First-principles data

[r2SCAN] pyrite-type platinum dibismuthide, element: Pt: average screening-induced shift of the platinum 4f7/2 level = 0.75 eV